With mTASK, we obtain for Y$_3$Rh$_9$Sn$_3$Si$_2$ (P-62m) a density of states within about 0.4 eV of the Fermi level of 0.238 states/eV per atom.